Al2 N6 Ti5 V3 (P3m1), Hf atom occupying a Ti lattice site (Hf_{Ti}) (site 3 of 5), 20% Hf substitution; DFT (PBEsol); D(E) averaged from about 0.4 eV below to about 0.4 eV above EF: 0.501 states/eV per atom
Fe1 Mn2 O6 Ta1 (R3); LAK; highest spin moment of any atom: 4.480 μB
La1 Ni2 P1 Sn1 (P4/nmm), (100) surface plane, 8.5 Å slab; vdW-DF-cx; workfunction: 3.7 eV
Cu1 Nb1 O3 (P-1), Zn atom occupying a Cu lattice site (Zn_{Cu}), 1 out of 6; GW (G₀W₀@r2SCAN); calculated widest gap in the density of states around EF: 0.934 eV; calculated E_gap (HOMO-LUMO): 0.934 eV; vs observed: undoped Cu1 Nb1 O3 (phase not stated): band gap 2.0 eV (approximate)
K1 Te2 Zr1, thin film exposing the (11-20) face, thickness: approx. 8 Å, indexing: ordered cell; vdW-DF-C09; workfunction: 3.2 eV
Ag3 Ga1 Pd12 (P4/mmm); DFT (r2SCAN); cell parameter a: 3.966 Å; c-axis length: 15.56 Å
Al1 O3 Sc1 (P2_1/m); DFT (PBEsol) (remark: doubtful); mh* (harmonic average over directions): 2.296 m₀
C1 N5 Nb4 Ti2 (P1), neutral Ti vacancy defect (Vac_{Ti}) (next to 6 N), supercell size: 36 atoms; DFT (r2SCAN); D(E) averaged from about 0.4 eV below to about 0.4 eV above EF: 0.387 states/eV per atom
Mg3 Mo1 N3 (Cmcm); r2SCAN+SOC (remark: doubtful: it includes the strain energy of another functional's geometry); ΔEf: -0.7 eV/atom
La3In2Ga (P-3m1); PET-OMAD-S (machine-learned potential); volume: 28 Å³/atom
Al3 Rh2 (P-3m1), (0001) surface plane, 10.2 Å slab; PBEsol+DMFT; largest screened d-shell local moment in the paramagnetic phase: 0.047 μB; largest instantaneous d-shell magnetic moment: 1.088 μB; mass enhancement m*/m: 1.037
Ta3 W5 (P4/mmm); DFT (PBEsol); D(E) averaged from about 0.2 eV below to about 0.2 eV above EF: 0.448 states/eV per atom
In1 Mn1 Rh2 (P4/mmm), neutral Rh antisite on the In site (Rh_{In}), (001)-oriented, in-plane biaxial strain of -1%, supercell size 32 atoms; DFT (r2SCAN); D(E) averaged from about 0.4 eV below to about 0.4 eV above EF: 0.709 states/eV per atom; spin polarisation in the vicinity of the Fermi level: 38.66 %; total magnetic moment per cell: 36.68 μB; highest spin moment of any atom: 3.958 μB
In1 La1 Ni1 (P-62m), (10-10) surface plane, 19.2 Å slab; hybrid DFT (HSE06) (remark: doubtful: it includes the strain energy of another functional's geometry); surface formation energy: 1.1 J/m²
Cs2PtF6 (Fm-3m); PBE0@PBE; calculated band gap Eg: 5.7 eV
CuCoS2 (P21/m); DFT (LDA); ΔEf: -0.5 eV/atom
SbTeCl (P3m1), sheet, 2 layers; MS2; electron effective mass: 0.17 m₀
Au1 Ba2 Cl1 O2 (R-3m); hybrid DFT (HSE06); bulk modulus: 44 GPa
PtAu3 (Pmm2), Zn substituting for Pt, 1 in 8; DFT (r2SCAN); cell parameter a: 2.851 Å; lattice constant b: 4.813 Å; c-axis length: 4.931 Å; mean distance between the dopant and its 12 nearest neighbours: 2.858 Å; ΔV/V (per-atom volumes): -0.138 %
N1 Ni1 Si1 Y1, thin film exposing the (100) face, slab thickness of about 7 Å, indexed in the ordered cell, Ni atoms nearest the surface replaced with Fe; DFT (LDA); workfunction: 3.6 eV
ordered In0.5Ga0.5P0.25Sb0.75 (Cm), neutral In vacancy defect (Vac_{In}) (site 3 of 4), 48-atom simulation cell, with respect to the elemental phases; PET-MAD-S 1.6 (machine-learned potential); formation energy: 1.9 eV
Bi1 Ge1 Y1 (Cmcm), neutral Y vacancy defect (Vac_{Y}), supercell size: 30 atoms; DFT (PBEsol); D(E) averaged from about 0.4 eV below to about 0.4 eV above EF: 0.401 states/eV per atom
ordered W0.75Mo0.25 (P4/nmm); hybrid DFT (HSE06) (remark: doubtful: it includes the strain energy of another functional's geometry); ΔEf: 0.0 eV/atom
Al1 Bi1 Ca2 O6 (P2_1/c); hybrid DFT (HSE06) (remark: doubtful: the result may have an error that comes from the set-up or the analysis); calculated widest gap in the density of states around EF: 3.472 eV